Q: What does LAK with a full core hole on r2SCAN geometries give for an O atom (neighbours In at 2.06 Å (which has 4 O), In at 2.07 Å (4 O), In at 2.17 Å (6 O); 2.48 Å from the defect) at an O vacancy (charge +2; the missing O was bonded to 3 In; nearest metals In at 2.1 Å, In at 2.2 Å, In at 2.4 Å, Ga at 3.2 Å and In at 3.3 Å) in amorphous-phase InGaZnO$_{4}$ (1 eV broadening, energies calibrated against the measured ZnO peak) (remark: such values missed their lab check; a learned potential made the glass)?
A: The oxygen K-edge XAS onset (0.25 Mb cross-section threshold) is 531.12 eV, the E$_{centroid}$ (O K-edge XAS, 528–548 eV) is 537.93 eV, the O K-edge XANES peak energy (peak 1 of 2) is 532.3 eV and the position of the 2nd of 2 oxygen K-edge absorption peaks is 535.7 eV.